Computed values

| formula | space group | theory | reflectance at 450 nm [%] | reflectance at 550 nm [%] | reflectance at 633 nm [%] | reflectance at 650 nm [%] |
|---|---|---|---|---|---|---|
| Ca2NiPt3As4 | P-4m2, tetragonal | r²SCAN | 35 | 45 | 58 | 58 |
| Y2HfRh5Ga2 | P4/mbm, tetragonal | r²SCAN | 37 | 49 | 54 | 55 |
| Sc2CuAl | Fm-3m, cubic | r²SCAN | 42 | 47 | 49 | 49 |
| Ca12Ag6Ga | Im-3 | r²SCAN | 59 | 65 | 64 | 64 |
| YZr2Zn | P4mm | r²SCAN | 51 | 51 | 57 | 58 |
| TbAu3Al7 | R-3c, rhombohedral | r²SCAN | 57 | 58 | 59 | 58 |
| Ca2Pd3Pt | R-3m, rhombohedral | r²SCAN | 48 | 55 | 64 | 66 |
| Ca2Sn3 | Cmce, orthorhombic | r²SCAN | 58 | 52 | 54 | 55 |